rev-vdW-DF2 run on the reaction N2H4* → NH2NH* + H* on Ru(0001) precovered with 1.3 (EtCp) per nm², 1.59 nm² cell (remark: not checked against measurements) finished: ΔE of reaction with adsorbates at infinite separation = -0.74 eV
RPBE//rev-vdW-DF2 run on the reaction cyclo[CCH2CH(O)CHCHCH]* → cyclo[CCHCH(O)CHCHCH]* + H* on Mo(110) (remark: not checked against measurements) finished: ΔE of reaction with adsorbates at infinite separation = -0.27 eV